Within HSE06 hybrid DFT, the Re_Si defect in zinc-blende SiGe (an ordered alloy, charge 0, spin 1/2, about D2d symmetry, nucleus: Si with 4 Ge at 2.40 to 2.41 Å, 3.94 Å from the atom with the most spin, mean of 4 alike) (remark: the isotropic part lacks core polarization) is found to have an isotropic ²⁹Si hyperfine coupling a of 6.54 MHz and an axial ²⁹Si hyperfine coupling b (A∥ = a + 2b) of 0.43 MHz.
S on C's site next to vanadium (V, which isn't a vacancy) on Si's site in 4H-SiC (space group P63mc) (4H polytype, charge +1, spin 1, on the quasi-cubic site of C and the quasi-cubic site of Si, about C3v symmetry, nucleus: Si with 4 C at 1.85 to 1.93 Å, 2.71 Å from the atom with the most spin, mean of 3 alike) was studied in r²SCAN on HSE06 geometries (remark: the isotropic part lacks core polarization), where its isotropic ²⁹Si hyperfine coupling a equals -18.6 MHz and its axial ²⁹Si hyperfine coupling b (A∥ = a + 2b) equals -0.86 MHz.
The Se_Si–Pt_Si center in diamond cubic elemental silicon (charge 0, spin 1, about C3v symmetry, nucleus: Si with 4 Si at 2.36 Å, 3.81 Å from the atom with the most spin, mean of 6 alike) was studied in DD-PBE0 on HSE06 geometries (remark: the ground state is unsure; sensitive to the k-mesh; rough, as it's sensitive to the k-mesh; the isotropic part lacks core polarization), where its isotropic ²⁹Si hyperfine coupling a equals -19.4 MHz and its axial ²⁹Si hyperfine coupling b (A∥ = a + 2b) equals -1.83 MHz.
The Cr_Si defect in sinoite (disilicon dinitride oxide) (charge -1, spin 3/2, about C1 symmetry, nucleus: Si with 1 O at 1.63 Å and 3 N at 1.68 to 1.74 Å, 3.17 Å from the atom with the most spin) was studied in r²SCAN on HSE06 geometries (remark: the isotropic part lacks core polarization), where its isotropic ²⁹Si hyperfine coupling a equals -11.2 MHz and its axial ²⁹Si hyperfine coupling b (A∥ = a + 2b) equals -0.80 MHz.